Simulation summary

Co3Al2 (#123) | PBEsol+SOC | computed VBM–CBM gap: 0.00 eV
In2Ga3Al2P7 (#160), +0.75% uniaxial strain along [1-100] | HSE06 | computed VBM–CBM gap: 1.84 eV
VAu (#123) | WC | density of electronic states g(E) within roughly 0.4 eV on either side of the Fermi level: 1.216 states/eV per atom | maximum spin magnetic moment on a single atom: 1.130 μ_B
PdRu7Ge4 (#164) | r2SCAN (remark: doubtful: it includes the strain energy of another functional's geometry) | E_f: -0.04 eV atom⁻¹
Nb2Mn3Au (P63/mmc) | MACE-MPA-0 (machine-learned potential) | cell volume per atom: 14.6 Å³ per atom
CaMgPd2Si2 (#164) | PET-OMat-S (machine-learned potential) | E_f: -0.68 eV atom⁻¹
Ni3N (P6322), +2% biaxial strain in the (10-10) plane | r2SCAN | density of electronic states g(E) within roughly 0.2 eV on either side of the Fermi level: 0.580 states/eV per atom | energy relative to the unstrained structure: 6.906 meV atom⁻¹ | mean in-plane normal stress in the tension-positive convention: 5.659 GPa
Y2Pd3ZnSi4 (P-4m2), +1% biaxial strain in the (001) plane | HSE06 | cell volume per atom: 17.2 Å³ per atom
NiPd4In (#65), at 3 GPa | r²SCAN+rVV10 | density of electronic states g(E) within roughly 0.2 eV on either side of the Fermi level: 0.660 states/eV per atom | electron spin polarization in an energy window around E_F: -46.43 % | maximum spin magnetic moment on a single atom: 0.838 μ_B
rhombohedral lanthanum aluminum oxide (#167), +4.5% shear strain between [0001] and [11-20] | PBEsol | strong optical absorption onset E_onset at 10 μm⁻¹: 4.895 eV | R at 589 nm: 14.87 % | refractive index n (λ = 589 nm): 2.255 | extinction coefficient at 589 nm: 0.000 | refractive index n (λ = 193 nm): 2.446 | extinction coefficient at 193 nm: 0.698; vs experiment: unstrained LaAlO3 (R-3c): refractive index 2 (single crystal, at 611 nm)
CoNi4Ru3 (Cmm2) | PET-OMat-S (machine-learned potential) | cell volume per atom: 12.0 Å³ per atom
Ag2MoBr6 (#148) | r2SCAN | net magnetic moment μ: 0.22 μB per atom